Computed values

- tetragonal Au3Ca2Sr (101) [P4/mmm], 10.3 Å film: PBEsol specific surface energy 0.9 J m-2
- La2Ir3CoSi4 [P-4m2], neutral Si-on-Ir antisite (site 1 of 3), 30-atom cell, from the pure elements: PBEsol formation energy E_f 1.5 eV
- Pb4Cd2S3Se3 [C2/m]: PBEsol elastic-constant Debye temperature T_D 209.9 K
- rock-salt lead selenide [Fm-3m], substitutional Mo impurity at the Pb site (Mo_Pb), 1 in 16: PBEsol+SOC (remark: doubtful: the moment doesn't fit the electron count, so bands are partly filled on this k-mesh) total magnetic moment per cell 2.94 μ_B, max. atomic spin moment m_s 2.251 μ_B, magnitude of the largest atomic orbital magnetic moment 0.104 μ_B